DFT results

aqueous [Ca(SO4)(H2O)5] complex, pentagonal bipyramidal, singlet, ligand bound by 2 sulfuryl O; ligand, in any protonation state: sulfate by B3LYP-D4/C-PCM with 12 explicit outer waters → mean bond length from Ca to the ligand's sulfuryl O 2.468 Å, average calcium–water bond length 2.433 Å, nHB donated to outer-shell waters 9, total number of HBs accepted from the outer solvating waters 6